Within r2SCAN+SOC, electrons in tetragonal KH4F5 (I41/a) is found to have a Seebeck coefficient α for a doping density of 1e+18/cm³ at 900 K of -578 μV/K, a Seebeck coefficient α for a doping density of 1e+19/cm³ at 900 K of -381 μV/K and a Seebeck coefficient α for a doping density of 1e+20/cm³ at 900 K of -192 μV/K. Electrons in monoclinic CaSr5O6 (C2/m) was studied in HSE06+SOC, where its Seebeck coefficient α for a doping density of 1e+18/cm³ at 900 K equals -658 μV/K, its Seebeck coefficient α for a doping density of 1e+19/cm³ at 900 K equals -460 μV/K, its Seebeck coefficient α for a doping density of 1e+20/cm³ at 900 K equals -265 μV/K and its Seebeck coefficient α for a doping density of 1e+21/cm³ at 900 K equals -94 μV/K. Within HSE06+SOC, holes in AgGaGeSe4 (I-4) is found to have a Seebeck coefficient α for a doping density of 1e+18/cm³ at 900 K of 772 μV/K, a Seebeck coefficient α for a doping density of 1e+19/cm³ at 900 K of 574 μV/K, a Seebeck coefficient α for a doping density of 1e+20/cm³ at 900 K of 378 μV/K and a Seebeck coefficient α for a doping density of 1e+21/cm³ at 900 K of 190 μV/K. Within HSE06+SOC, holes in orthorhombic TeO3 (Pnna) is found to have a Seebeck coefficient α for a doping density of 1e+18/cm³ at 900 K of 802 μV/K, a Seebeck coefficient α for a doping density of 1e+19/cm³ at 900 K of 603 μV/K, a Seebeck coefficient α for a doping density of 1e+20/cm³ at 900 K of 406 μV/K and a Seebeck coefficient α for a doping density of 1e+21/cm³ at 900 K of 213 μV/K. Holes in Hg3BeTe4 (I-42m) was studied in HSE06+SOC, where its Seebeck coefficient α for a doping density of 1e+18/cm³ at 900 K equals 323 μV/K, its Seebeck coefficient α for a doping density of 1e+19/cm³ at 900 K equals 390 μV/K, its Seebeck coefficient α for a doping density of 1e+20/cm³ at 900 K equals 208 μV/K and its Seebeck coefficient α for a doping density of 1e+21/cm³ at 900 K equals 75 μV/K. Within r2SCAN+SOC, holes in monoclinic BeZnSe2 (Cm) is found to have a Seebeck coefficient α for a doping density of 1e+18/cm³ at 900 K of 654 μV/K, a Seebeck coefficient α for a doping density of 1e+19/cm³ at 900 K of 456 μV/K, a Seebeck coefficient α for a doping density of 1e+20/cm³ at 900 K of 270 μV/K and a Seebeck coefficient α for a doping density of 1e+21/cm³ at 900 K of 122 μV/K. Within HSE06+SOC, electrons in orthorhombic ZnMg3O4 (Pmmm) is found to have a Seebeck coefficient α for a doping density of 1e+18/cm³ at 900 K of -495 μV/K, a Seebeck coefficient α for a doping density of 1e+19/cm³ at 900 K of -299 μV/K and a Seebeck coefficient α for a doping density of 1e+20/cm³ at 900 K of -126 μV/K. Holes in trigonal SnTl2As2S6 (P-3) was studied in HSE06+SOC, where its Seebeck coefficient α for a doping density of 1e+18/cm³ at 900 K equals 792 μV/K, its Seebeck coefficient α for a doping density of 1e+19/cm³ at 900 K equals 594 μV/K, its Seebeck coefficient α for a doping density of 1e+20/cm³ at 900 K equals 396 μV/K and its Seebeck coefficient α for a doping density of 1e+21/cm³ at 900 K equals 198 μV/K. Holes in BaSeS2 (P-421m) was studied in HSE06+SOC, where its Seebeck coefficient α for a doping density of 1e+18/cm³ at 900 K equals 772 μV/K, its Seebeck coefficient α for a doping density of 1e+19/cm³ at 900 K equals 574 μV/K, its Seebeck coefficient α for a doping density of 1e+20/cm³ at 900 K equals 377 μV/K and its Seebeck coefficient α for a doping density of 1e+21/cm³ at 900 K equals 191 μV/K. Electrons in tetragonal Sc2Ba3O5Se (P4/mmm) was studied in r2SCAN+SOC, where its Seebeck coefficient α for a doping density of 1e+18/cm³ at 900 K equals -610 μV/K, its Seebeck coefficient α for a doping density of 1e+19/cm³ at 900 K equals -414 μV/K, its Seebeck coefficient α for a doping density of 1e+20/cm³ at 900 K equals -227 μV/K and its Seebeck coefficient α for a doping density of 1e+21/cm³ at 900 K equals -79 μV/K. Within HSE06+SOC, electrons in trigonal Ca3SeS2 (P-3m1) is found to have a Seebeck coefficient α for a doping density of 1e+18/cm³ at 900 K of -637 μV/K, a Seebeck coefficient α for a doping density of 1e+19/cm³ at 900 K of -439 μV/K, a Seebeck coefficient α for a doping density of 1e+20/cm³ at 900 K of -246 μV/K and a Seebeck coefficient α for a doping density of 1e+21/cm³ at 900 K of -86 μV/K. Within HSE06+SOC, electrons in trigonal Ag2BaS2 (P-3m1) is found to have a Seebeck coefficient α for a doping density of 1e+18/cm³ at 900 K of -447 μV/K, a Seebeck coefficient α for a doping density of 1e+19/cm³ at 900 K of -254 μV/K and a Seebeck coefficient α for a doping density of 1e+20/cm³ at 900 K of -98 μV/K. Within r2SCAN+SOC, holes in Ta3S2 (Aem2) (remark: The undoped crystal's own electrons and holes change the coefficient by 10 μV/K or more up to 10²⁰ per cm³ at 300 K, up to 10²⁰ at 600 K and up to 10²¹ at 900 K, and the second set's often at heavier doping and lower temperature too. Those values hang on the overlap, and on giving electrons and holes the same relaxation time. r2SCAN can close a real gap. HSE06 gives these bands no gap) is found to have a Seebeck coefficient α for a doping density of 1e+18/cm³ at 900 K of 14 μV/K, a Seebeck coefficient α for a doping density of 1e+19/cm³ at 900 K of 15 μV/K, a Seebeck coefficient α for a doping density of 1e+20/cm³ at 900 K of 31 μV/K and a Seebeck coefficient α for a doping density of 1e+21/cm³ at 900 K of 81 μV/K. Within HSE06+SOC, electrons in half-Heusler AlLiGe is found to have a Seebeck coefficient α for a doping density of 1e+18/cm³ at 900 K of -11 μV/K, a Seebeck coefficient α for a doping density of 1e+19/cm³ at 900 K of -180 μV/K, a Seebeck coefficient α for a doping density of 1e+20/cm³ at 900 K of -186 μV/K and a Seebeck coefficient α for a doping density of 1e+21/cm³ at 900 K of -67 μV/K. Within r2SCAN+SOC, electrons in tetragonal Au2BaS2 (I41/amd) is found to have a Seebeck coefficient α for a doping density of 1e+18/cm³ at 900 K of -614 μV/K, a Seebeck coefficient α for a doping density of 1e+19/cm³ at 900 K of -417 μV/K, a Seebeck coefficient α for a doping density of 1e+20/cm³ at 900 K of -226 μV/K and a Seebeck coefficient α for a doping density of 1e+21/cm³ at 900 K of -81 μV/K. Within r2SCAN+SOC, holes in CuScTiS4 (Imma) (remark: The undoped crystal's own electrons and holes change the coefficient by 10 μV/K or more up to 10²⁰ per cm³ at 300 K, up to 10²⁰ at 600 K and up to 10²⁰ at 900 K, and the second set's often at heavier doping and lower temperature too. Those values hang on the overlap, and on giving electrons and holes the same relaxation time. r2SCAN can close a real gap. HSE06 gives these bands a gap of 0.34 eV) is found to have a Seebeck coefficient α for a doping density of 1e+18/cm³ at 900 K of 39 μV/K, a Seebeck coefficient α for a doping density of 1e+19/cm³ at 900 K of 43 μV/K, a Seebeck coefficient α for a doping density of 1e+20/cm³ at 900 K of 82 μV/K and a Seebeck coefficient α for a doping density of 1e+21/cm³ at 900 K of 110 μV/K. Holes in monoclinic V2CaO6 (C2/m) was studied in HSE06+SOC (remark: The holes are so heavy that they may hop rather than move in bands, which the calculation assumes), where its Seebeck coefficient α for a doping density of 1e+18/cm³ at 900 K equals 893 μV/K, its Seebeck coefficient α for a doping density of 1e+19/cm³ at 900 K equals 695 μV/K, its Seebeck coefficient α for a doping density of 1e+20/cm³ at 900 K equals 496 μV/K and its Seebeck coefficient α for a doping density of 1e+21/cm³ at 900 K equals 298 μV/K. Within r2SCAN+SOC, electrons in C2H5KN3O4PS (P-1) is found to have a Seebeck coefficient α for a doping density of 1e+18/cm³ at 900 K of -743 μV/K, a Seebeck coefficient α for a doping density of 1e+19/cm³ at 900 K of -545 μV/K, a Seebeck coefficient α for a doping density of 1e+20/cm³ at 900 K of -346 μV/K and a Seebeck coefficient α for a doping density of 1e+21/cm³ at 900 K of -137 μV/K. Holes in cubic SnRhTa (F-43m) was studied in HSE06+SOC, where its Seebeck coefficient α for a doping density of 1e+18/cm³ at 900 K equals 844 μV/K, its Seebeck coefficient α for a doping density of 1e+19/cm³ at 900 K equals 650 μV/K, its Seebeck coefficient α for a doping density of 1e+20/cm³ at 900 K equals 453 μV/K and its Seebeck coefficient α for a doping density of 1e+21/cm³ at 900 K equals 267 μV/K. Holes in hexagonal Li3P was studied in r2SCAN+SOC (remark: The undoped crystal's own electrons and holes change the coefficient by 10 μV/K or more up to 10¹⁸ per cm³ at 900 K, and the second set's often at heavier doping and lower temperature too. Those values hang on the gap, and on giving electrons and holes the same relaxation time. r2SCAN usually makes a gap too narrow. HSE06 gives these bands a gap of 1.28 eV), where its Seebeck coefficient α for a doping density of 1e+18/cm³ at 900 K equals 658 μV/K, its Seebeck coefficient α for a doping density of 1e+19/cm³ at 900 K equals 516 μV/K, its Seebeck coefficient α for a doping density of 1e+20/cm³ at 900 K equals 320 μV/K and its Seebeck coefficient α for a doping density of 1e+21/cm³ at 900 K equals 138 μV/K. Holes in hexagonal Ca5P3F (P63/mcm) was studied in HSE06+SOC, where its Seebeck coefficient α for a doping density of 1e+18/cm³ at 900 K equals 459 μV/K, its Seebeck coefficient α for a doping density of 1e+19/cm³ at 900 K equals 266 μV/K and its Seebeck coefficient α for a doping density of 1e+20/cm³ at 900 K equals 107 μV/K. Electrons in tetragonal Hf2Ba3Se7 (I4/mmm) was studied in r2SCAN+SOC (remark: The undoped crystal's own electrons and holes change the coefficient by 10 μV/K or more up to 10¹⁸ per cm³ at 600 K and up to 10¹⁹ at 900 K, and the second set's often at heavier doping and lower temperature too. Those values hang on the gap, and on giving electrons and holes the same relaxation time. r2SCAN usually makes a gap too narrow. HSE06 gives these bands a gap of 0.94 eV), where its Seebeck coefficient α for a doping density of 1e+18/cm³ at 900 K equals -331 μV/K, its Seebeck coefficient α for a doping density of 1e+19/cm³ at 900 K equals -326 μV/K and its Seebeck coefficient α for a doping density of 1e+20/cm³ at 900 K equals -154 μV/K. Electrons in rhombohedral ZrS2 (R-3m) was studied in HSE06+SOC, where its Seebeck coefficient α for a doping density of 1e+18/cm³ at 900 K equals -686 μV/K, its Seebeck coefficient α for a doping density of 1e+19/cm³ at 900 K equals -489 μV/K, its Seebeck coefficient α for a doping density of 1e+20/cm³ at 900 K equals -294 μV/K and its Seebeck coefficient α for a doping density of 1e+21/cm³ at 900 K equals -125 μV/K. Within HSE06+SOC, electrons in monoclinic SnAg2SrSe2S2 (C2) is found to have a Seebeck coefficient α for a doping density of 1e+18/cm³ at 900 K of -460 μV/K, a Seebeck coefficient α for a doping density of 1e+19/cm³ at 900 K of -286 μV/K and a Seebeck coefficient α for a doping density of 1e+20/cm³ at 900 K of -123 μV/K. Electrons in tetragonal PdFeZr2Sb2 (I-42d) was studied in HSE06+SOC, where its Seebeck coefficient α for a doping density of 1e+18/cm³ at 900 K equals -576 μV/K, its Seebeck coefficient α for a doping density of 1e+19/cm³ at 900 K equals -491 μV/K, its Seebeck coefficient α for a doping density of 1e+20/cm³ at 900 K equals -299 μV/K and its Seebeck coefficient α for a doping density of 1e+21/cm³ at 900 K equals -137 μV/K. Electrons in tetragonal Y2Ge2O7 was studied in r2SCAN+SOC, where its Seebeck coefficient α for a doping density of 1e+18/cm³ at 900 K equals -544 μV/K, its Seebeck coefficient α for a doping density of 1e+19/cm³ at 900 K equals -348 μV/K and its Seebeck coefficient α for a doping density of 1e+20/cm³ at 900 K equals -166 μV/K. Electrons in rhombohedral BiSrBaSbO6 (R3) was studied in HSE06+SOC, where its Seebeck coefficient α for a doping density of 1e+18/cm³ at 900 K equals -661 μV/K, its Seebeck coefficient α for a doping density of 1e+19/cm³ at 900 K equals -463 μV/K, its Seebeck coefficient α for a doping density of 1e+20/cm³ at 900 K equals -272 μV/K and its Seebeck coefficient α for a doping density of 1e+21/cm³ at 900 K equals -117 μV/K. Electrons in tetragonal VNbO5 (P4/nmm) was studied in r2SCAN+SOC, where its Seebeck coefficient α for a doping density of 1e+18/cm³ at 900 K equals -707 μV/K, its Seebeck coefficient α for a doping density of 1e+19/cm³ at 900 K equals -508 μV/K, its Seebeck coefficient α for a doping density of 1e+20/cm³ at 900 K equals -311 μV/K and its Seebeck coefficient α for a doping density of 1e+21/cm³ at 900 K equals -120 μV/K. Within r2SCAN+SOC, holes in monoclinic AuS (C2/m) (remark: The undoped crystal's own electrons and holes change the coefficient by 10 μV/K or more up to 10¹⁸ per cm³ at 600 K and up to 10¹⁹ at 900 K, and the second set's often at heavier doping and lower temperature too. Those values, of which some even have their sign reversed, hang on the gap, and on giving electrons and holes the same relaxation time. r2SCAN usually makes a gap too narrow. HSE06 gives these bands a gap of 1.00 eV) is found to have a Seebeck coefficient α for a doping density of 1e+18/cm³ at 900 K of -123 μV/K, a Seebeck coefficient α for a doping density of 1e+19/cm³ at 900 K of 184 μV/K, a Seebeck coefficient α for a doping density of 1e+20/cm³ at 900 K of 321 μV/K and a Seebeck coefficient α for a doping density of 1e+21/cm³ at 900 K of 158 μV/K. Within HSE06+SOC, electrons in Ruddlesden-Popper ZrSr2O4 (I4/mmm) is found to have a Seebeck coefficient α for a doping density of 1e+18/cm³ at 900 K of -619 μV/K, a Seebeck coefficient α for a doping density of 1e+19/cm³ at 900 K of -420 μV/K, a Seebeck coefficient α for a doping density of 1e+20/cm³ at 900 K of -223 μV/K and a Seebeck coefficient α for a doping density of 1e+21/cm³ at 900 K of -53 μV/K. Within r2SCAN+SOC, electrons in RuGa2 (Fddd) (remark: The undoped crystal's own electrons and holes change the coefficient by 10 μV/K or more up to 10¹⁸ per cm³ at 300 K, up to 10²⁰ at 600 K and up to 10²⁰ at 900 K, and the second set's often at heavier doping and lower temperature too. Those values, of which some even have their sign reversed, hang on the gap, and on giving electrons and holes the same relaxation time. HSE06 gives these bands a gap of 0.59 eV) is found to have a Seebeck coefficient α for a doping density of 1e+18/cm³ at 900 K of 137 μV/K, a Seebeck coefficient α for a doping density of 1e+19/cm³ at 900 K of 101 μV/K, a Seebeck coefficient α for a doping density of 1e+20/cm³ at 900 K of -253 μV/K and a Seebeck coefficient α for a doping density of 1e+21/cm³ at 900 K of -220 μV/K. Within HSE06+SOC, electrons in cubic YRbCs2F6 (Fm-3m) is found to have a Seebeck coefficient α for a doping density of 1e+18/cm³ at 900 K of -542 μV/K, a Seebeck coefficient α for a doping density of 1e+19/cm³ at 900 K of -345 μV/K and a Seebeck coefficient α for a doping density of 1e+20/cm³ at 900 K of -162 μV/K.